Simulation summary

Q: What does the Bethe-Salpeter equation (on r2SCAN's bands) give for Te4O9 (P-3, #147)?
A: The S1 exciton binding energy (BSE) is 0.686 eV, the E(first non-dark singlet) − E(S1) is 1 meV and the singlet–triplet exchange splitting of the lowest exciton is 268.9 meV.

Q: What does DFT-PBEsol give for La2BiO2 (I4/mmm)?
A: The ΔHf is -2.72 eV atom⁻¹.

Task: estimate the DFT-r2SCAN result for Os4AlSi3 (P4/mmm) (wavelength: 1240, thickness: 10).
Answer: CIE b* -12, chroma in the L*a*b* color space 13, α_sol (flat surface) 46 %, visible light transmittance of a film 10 nm thick 56 %, width of the photon-energy range with indefinite permittivity 0.00 eV and reflectance difference between polarizations at 1240 nm 6 points

Q: What does DFT-r2SCAN give for Sr4Zr3O10 (Pbca, #61)?
A: The bulk elastic modulus is 144 GPa.

Task: estimate the Meep, on r2SCAN+rVV10 result for Ta4W3Sn (Im-3m, #229).
Answer: wire grid polarizer contrast ratio at 248 nm 35.4 dB and wire-grid polarizer transmittance at 248 nm 47 %

Task: estimate the DFT-PBEsol result for the (010) surface of ScMo2C2H (Immm, #71).
Answer: surface energy γ 1.93 J m-2

Q: What does DFT-r2SCAN give for CsAlSeS (Cc, #9)?
A: The ΔHf is -1.48 eV atom⁻¹.

Q: What does r2SCAN+U give for the (103) surface of CrHfSbO6 (P2_1/c, #14)?
A: The surface energy γ is 1.46 J m-2.

Task: estimate the DFT-r2SCAN result for the (100) surface of AgZnIn4 (P4/nbm, #125).
Answer: vacuum work function 4.15 eV

Q: What does DFT-r2SCAN give for Ca2Tm6CP6 (Fm-3m)?
A: The bulk elastic modulus is 77 GPa.

Task: estimate the r2SCAN+rVV10 result for GeSiAs2 (Pnma).
Answer: ΔHf -0.06 eV atom⁻¹

Q: What does DFT-r2SCAN give for Fe5RhO9 (P3c1, #158)?
A: The ΔHf is -1.54 eV atom⁻¹.

Task: estimate the r2SCAN, for the best-conducting or the mean polarisation result for LiTi6N7 (R-3, #148) (remark: above a zero of ε1 at 2.23 eV that is too damped to count).
Answer: ħω_p of the lowest plasmon (most conductive polarisation or polarisation average) 12.38 eV

Q: What does r2SCAN with the coupling to phonons give for B1 InAs?
A: The electronic heat capacity coefficient calculated with r2SCAN, after any correction for spin-orbit interaction is 5.62 mJ/(mol K²).

Task: estimate the a photodiode's simulation (drift-diffusion, with HSE06's gap and AMSET on r2SCAN's bands) result for ZrMo2O8 (C2/c).
Answer: photodetector bandwidth 2.38 GHz, bandwidth-efficiency product 2.38 GHz, photocurrent density at saturation 341.1 A/cm² and quantum efficiency η at λ = 193 nm 100 %

Q: What does r2SCAN+rVV10 give for the (01-12) surface of YIn11N12 (P3m1, #156)?
A: The surface energy γ is 1.81 J m-2.